Formula  Space group  System  Theory  Result
NiZn2O4  Imma  -  LDA  density of states within about 0.4 eV of the Fermi level 0.375 states/eV per atom
Ga3Al2P3Sb2  Imm2  (100) surface, 8.1 Å film  HSE06  mean distance to the nearest neighbour 2.401 Å; distance between the film's outermost nuclei 7.067 Å; shortest distance between two atoms 2.324 Å
Cu5Zn6  Immm  (0 1 0)-oriented surface, film thickness 9.4 Å  r2SCAN  mean distance to the nearest neighbour 2.467 Å; distance between the film's outermost nuclei 8.695 Å; shortest distance between two atoms 2.425 Å
MgVO3  Cmcm  (010) surface, 20.3 Å film  r2SCAN  electron affinity 3.8 eV
Ta2PdSe6  C2/m  -  r2SCAN-L  density of states within about 0.4 eV of the Fermi level 0.164 states/eV per atom
Hf3ZrRh2  P4/mmm  -  BEEF-vdW  density of states within about 0.2 eV of the Fermi level 0.796 states/eV per atom
MgPd6Ag5  C2/m  -  EV93  density of states within about 0.4 eV of the Fermi level 0.442 states/eV per atom
Co7Ni2  P-31m  -  PBEsol  elastic constant C13 124.5 GPa; elastic constant C33 472.2 GPa; elastic constant C44 100.8 GPa; largest spin moment on one atom 1.719 μB; Poisson's ratio (Hill average) 0.290; longitudinal speed of sound in a polycrystal 6.495 km/s